4H-SiC in P63mc, Al on Si's site next to Cl on C's site, 4H polytype, charge -1, spin 1/2, on the hexagonal site of C and the quasi-cubic site of Si, about C1 symmetry, nucleus: Si with 4 C at 1.88 to 1.90 Å, 2.65 Å from the atom with the most spin by HSE06 hybrid DFT (remark: rough, as it's sensitive to the k-mesh; the isotropic part lacks core polarization) -> smallest-magnitude principal value of the ²⁹Si hyperfine tensor -26.5 MHz, ²⁹Si principal hyperfine coupling constant (intermediate in magnitude) -26.8 MHz, largest-magnitude principal value of the ²⁹Si hyperfine tensor -30.4 MHz
diamond cubic Si, complex of substitutional S and H in an interstitial position, charge 0, spin 1/2, about C3v symmetry, nucleus: Si with 1 H at 1.52 Å and 3 Si at 2.33 Å, 4.53 Å from the atom with the most spin by HSE06 hybrid DFT (remark: the cell is far too small for this state; the isotropic part lacks core polarization) -> smallest-magnitude principal value of the ²⁹Si hyperfine tensor -31.7 MHz, ²⁹Si principal hyperfine coupling constant (intermediate in magnitude) -31.7 MHz, largest-magnitude principal value of the ²⁹Si hyperfine tensor -32.3 MHz
sinoite (Si2N2O), Ni substitutional on Si, charge +1, spin 5/2, about C1 symmetry, nucleus: Si with 1 O at 1.61 Å and 3 N at 1.71 to 1.74 Å, 3.09 Å from the atom with the most spin, mean of 2 alike by HSE06 hybrid DFT (remark: the isotropic part lacks core polarization) -> smallest-magnitude principal value of the ²⁹Si hyperfine tensor 4.65 MHz, ²⁹Si principal hyperfine coupling constant (intermediate in magnitude) 5.19 MHz, largest-magnitude principal value of the ²⁹Si hyperfine tensor 5.59 MHz
wurtzite GaN in P63mc, Cd on Ga's site next to Si on Ga's site, charge +1, spin 1/2, about C1 symmetry, nucleus: Si with 4 N at 1.74 to 1.80 Å, part of the defect, 3.92 Å from the atom with the most spin by HSE06 hybrid DFT (remark: the isotropic part lacks core polarization) -> smallest-magnitude principal value of the ²⁹Si hyperfine tensor 1.07 MHz, ²⁹Si principal hyperfine coupling constant (intermediate in magnitude) 1.57 MHz, largest-magnitude principal value of the ²⁹Si hyperfine tensor 1.66 MHz
wurtzite AlN, complex of a Si substitutional on Al and a Zr substitutional on Al, charge +1, spin 1/2, about C1 symmetry, nucleus: Si with 4 N at 1.73 to 1.79 Å, part of the defect, 3.25 Å from the atom with the most spin by HSE06 hybrid DFT (remark: the isotropic part lacks core polarization) -> smallest-magnitude principal value of the ²⁹Si hyperfine tensor -32.3 MHz, ²⁹Si principal hyperfine coupling constant (intermediate in magnitude) -32.9 MHz, largest-magnitude principal value of the ²⁹Si hyperfine tensor -38.3 MHz
beta-Si3N4, Os substitutional on Si, charge +1, spin 1/2, about Cs symmetry, nucleus: Si with 4 N at 1.73 to 1.75 Å, 3.26 Å from the atom with the most spin, mean of 2 alike by HSE06 hybrid DFT (remark: the isotropic part lacks core polarization) -> smallest-magnitude principal value of the ²⁹Si hyperfine tensor -20.2 MHz, ²⁹Si principal hyperfine coupling constant (intermediate in magnitude) -20.4 MHz, largest-magnitude principal value of the ²⁹Si hyperfine tensor -26.6 MHz
rutile GeO2 in #136, complex of a N substitutional on O and a Si substitutional on Ge, charge 0, spin 1/2, about C2v symmetry, nucleus: Si with 5 O at 1.80 to 1.81 Å and 1 N at 1.89 Å, part of the defect, 1.89 Å from the atom with the most spin by HSE06 hybrid DFT (remark: the isotropic part lacks core polarization) -> smallest-magnitude principal value of the ²⁹Si hyperfine tensor 27.5 MHz, ²⁹Si principal hyperfine coupling constant (intermediate in magnitude) 27.6 MHz, largest-magnitude principal value of the ²⁹Si hyperfine tensor 27.7 MHz
quartz (SiO2) in #154, Hg substitutional on Si, charge +1, spin 3/2, about C1 symmetry, nucleus: Si with 4 O at 1.59 to 1.67 Å, 1.67 Å from the atom with the most spin by HSE06 hybrid DFT (remark: a lower, rearranged state exists; the ground state is unsure; the isotropic part lacks core polarization) -> smallest-magnitude principal value of the ²⁹Si hyperfine tensor 12.5 MHz, ²⁹Si principal hyperfine coupling constant (intermediate in magnitude) 13.4 MHz, largest-magnitude principal value of the ²⁹Si hyperfine tensor 13.7 MHz